According to a collision-limit estimate on ωB97M-V//PBE0-D3(BJ), the gas-phase reaction Ir(mmp)3 → Ir(mmp)2 + mmp (mmp: 1-methoxy-2-methyl-2-propoxo) (remark: not checked against measurements) has a log10 of an upper bound on the high-pressure rate constant in s⁻¹ (200 °C) of -4.7, a log10 of an upper bound on the high-pressure rate constant in s⁻¹ (300 °C) of 0.0 and a log10 of an upper bound on the high-pressure rate constant in s⁻¹ (400 °C) of 3.2. At the a collision-limit estimate on CCSD(T)//PBE0-D3(BJ) level, the gas-phase reaction Hf(NMe2)(OH)3 → Hf(OH)3 + NMe2 (remark: not checked against measurements) shows a log10 of an upper bound on the high-pressure rate constant in s⁻¹ (200 °C) of -23.4, a log10 of an upper bound on the high-pressure rate constant in s⁻¹ (300 °C) of -16.1 and a log10 of an upper bound on the high-pressure rate constant in s⁻¹ (400 °C) of -11.0.